Si, B_Si-Na_i complex by DFT-HSE06 (remark: shallow levels aren't counted) -> only thermodynamically stable charge state 0 e
InNbO4 in P2/c, interstitial H by r2SCAN with HSE06 band edges (remark: further charges may be stable) -> PL band width W(300 K) for hole capture by the 0 state 0.63 eV